monoclinic YTa3N6 (P21/m) was studied in HSE06, where its calculated least direct gap equals 1.30 eV and its calculated band gap with spin-orbit coupling equals 1.29 eV.

Within r²SCAN, Pd4GaAl4 (R-3m) is found to have a formation energy of -0.79 eV per atom.

rhombohedral GeSi (R-3m) was studied in HSE06, where its calculated least direct gap equals 1.19 eV and its calculated band gap with spin-orbit coupling equals 0.86 eV. As measured, Si0.5Ge0.5 (alloy, amorphous) has an optical gap of 1.43 eV (film, hydrogenated a-Si,Ge:H, about 50 at.% Ge, magnetron sputtered, Tauc plot).

Within r2SCAN+U, triclinic Cs2NiAlMo4O16 (P-1) is found to have a largest atomic moment of 1.00 μB, a magnetisation of 0.00 T and a lead of parallel spins over the best other order of -2 meV per magnetic atom.

tetragonal calcium ferrate(VI) (I41/a) was studied in r2SCAN+U, where its magnetic moment equals 0.00 μB per atom.

The (101) surface of LaNbO4 (Pbcn) was studied in r2SCAN+rVV10, where its surface energy equals 0.92 J/m².

Within HSE06, Ca4Ag4Bi4Ge4(OH)3Se14Cl (P-1) is found to have a calculated band gap of 1.17 eV.

rhombohedral NiGaGe (R-3m) was studied in PBEsol, where its calculated band gap equals 0.00 eV.